First-principles data

Crystal  Case  Theory  Remark  Result
freestanding Hf₀.₅Zr₀.₅O₂ membrane with (001) faces and 8 cation layers, derived from the monoclinic P21/c polymorph  Hf and Zr on alternating planes, each surface covered with 2 H₂O per 27 Å² cell  r²SCAN+rVV10  not checked against measurements; sensitive to the arrangement of H; the k-mesh can miss a band edge  EA (bulk band edge, higher-vacuum-level surface) 2.16 eV; bulk-referenced electron affinity (lower-vacuum-level side) 1.85 eV
cubic AlN (100) slab model (rock salt, Fm-3m, 9 cation layers, no substrate)  clean surface  one-shot HSE06 on r²SCAN+rVV10 orbitals and geometries  not checked against measurements; the k-mesh can miss a band edge  depth of the bulk conduction band minimum below the mean vacuum level of the two faces -0.58 eV
a free-standing (010) film of 6 cation layers cut from polar orthorhombic (Pca21) ZrO2  polar axis c, with 1 × (O replaced by NH) on each face per 27 Å² cell  one-shot HSE06 on r²SCAN+rVV10 orbitals and geometries  not checked against measurements; sensitive to the arrangement of H; the k-mesh can miss a band edge  depth of the bulk conduction band minimum below the mean vacuum level of the two faces 1.95 eV
unsupported (001) nanosheet comprising 3 cationic layers of orthorhombic Pca21-HfO₂  polar axis: c, cell area: 26 Å², adsorbed H₂O: 2 per face, H⁺ moved from positive to negative face: 1  HSE06 on r²SCAN+rVV10 geometries  not checked against measurements; sensitive to the arrangement of H; the k-mesh can miss a band edge  E_vac − E_CBM(bulk) at the positive polar face 0.71 eV; electron affinity χ of the negatively poled surface, referenced to the bulk conduction band minimum 0.17 eV
a free-standing (01-12) film of 4 cation layers cut from α (corundum, R-3c) Ga2O3  indexed on a 5.0 × 5.0 × 13.4 Å cell, bare  r²SCAN+rVV10  not checked against measurements; the k-mesh can miss a band edge  depth of the bulk conduction band minimum below the mean vacuum level of the two faces 3.71 eV
a free-standing (100) film of 8 cation layers cut from anatase (I41/amd) TiO2  2×1 cell, with 4 HCl taken up on each face per 72 Å² cell  r²SCAN+rVV10  not checked against measurements; sensitive to the arrangement of H; the k-mesh can miss a band edge  depth of the bulk conduction band minimum below the mean vacuum level of the two faces 5.92 eV